CHfTi$_{2}$ (Cmmm, orthorhombic) was studied in DFT (PBEsol), where its bulk resistivity at room temperature equals 29.1 μΩ-cm. Pt$_{3}$SnSr$_{2}$ (R$\bar{3}$m, rhombohedral) was studied in r2SCAN meta-GGA, where its bulk resistivity at room temperature equals 20.2 μΩ-cm. Within r2SCAN meta-GGA, LiPdP (F-43m) (on the lattice of CuPdP) is found to have a bulk resistivity at room temperature of 15.7 μΩ-cm. Within DFT (PBEsol), Zr3N2S (P63/mmc) is found to have a bulk resistivity at room temperature of 33.9 μΩ-cm. Within DFT (PBEsol), CaPdTe (P-6m2) (on the lattice of SrPdTe) is found to have a bulk resistivity at room temperature of 107.3 μΩ-cm. Within r2SCAN meta-GGA, AuTiZn$_{2}$ (Fm$\bar{3}$m, cubic) is found to have a bulk resistivity at room temperature of 58.7 μΩ-cm. MAX-phase niobium gallium carbide was studied in r2SCAN meta-GGA, where its bulk resistivity at room temperature equals 23.8 μΩ-cm. Within r2SCAN meta-GGA, BaSrPd2Ga2 (P-3m1) is found to have a bulk resistivity at room temperature of 37.5 μΩ-cm.